DFT results

Ag3Cu3Sn2 (Pm), -2% biaxial strain in the (100) plane / GGA-PBE / longest distance from Sn to its first shell of neighbours: 3.201 Å / strain normal to the (100) plane: 3.033 %
ordered Sn0.125Ge0.875 (Cm), -1% biaxial strain in the (001) plane / GGA-PBEsol / longest distance from Sn to its first shell of neighbours: 2.614 Å / strain normal to the (001) plane: 0.696 %
ordered Sn0.25Ge0.75O2 (Cmmm), -1.5% uniaxial strain along [001] / GGA-PBE / longest distance from Sn to its first shell of neighbours: 2.087 Å / mean transverse strain: 0.566 %
Cu6Sn5 (C2/c), -1% biaxial strain in the (001) plane / GGA-PBEsol / longest distance from Sn to its first shell of neighbours: 2.857 Å / strain normal to the (001) plane: 0.915 %
SnGe3S2Se2 (Pm), -1.6% biaxial strain in the (001) plane / rev-vdW-DF2 / longest distance from Sn to its first shell of neighbours: 2.753 Å / strain normal to the (001) plane: 0.819 %
HfSnO4 (Pmma) / r²SCAN / longest distance from Sn to its first shell of neighbours: 2.066 Å
Ag2PdSn (Pm), -1.5% biaxial strain in the (100) plane / r²SCAN / longest distance from Sn to its first shell of neighbours: 3.410 Å / strain normal to the (100) plane: 2.833 %
Pb2TiSnO6 (Pmm2), -1.5% biaxial strain in the (100) plane / GGA-PBE / longest distance from Sn to its first shell of neighbours: 2.188 Å / strain normal to the (100) plane: 1.159 %
BaSnN2C2S2Cl2 (Pm), -1.6% biaxial strain in the (001) plane / GGA-PBEsol / longest distance from Sn to its first shell of neighbours: 2.939 Å / strain normal to the (001) plane: 2.794 %
ordered Sn0.5Si0.5O2 (Pmmm), at 10 GPa / GGA-PBE / longest distance from Sn to its first shell of neighbours: 2.054 Å / change in volume: -4.302 %
Sn4SiC3 (Pmm2) / rVV10 / longest distance from Sn to its first shell of neighbours: 3.017 Å
SnWO5 (Pm), -1.2% uniaxial strain along [100] / GGA-PBEsol / longest distance from Sn to its first shell of neighbours: 2.157 Å / mean transverse strain: 0.173 %
Au2CuInSn4 (Pmn2_1), at 1.5 GPa / GGA-PBEsol / longest distance from Sn to its first shell of neighbours: 3.490 Å / change in volume: -1.969 %
Ag4CuNiSn2 (Pm), -1.2% biaxial strain in the (010) plane / GGA-PBEsol / longest distance from Sn to its first shell of neighbours: 2.976 Å / strain normal to the (010) plane: 1.308 %
SrPbSn2O6 (Amm2), +3% uniaxial strain along [010] / GGA-PBE / longest distance from Sn to its first shell of neighbours: 2.179 Å / mean transverse strain: -0.694 %
Ag5NiSn2 (Pmm2), +0.8% uniaxial strain along [001] / DFT-LDA / longest distance from Sn to its first shell of neighbours: 3.037 Å / mean transverse strain: -0.276 %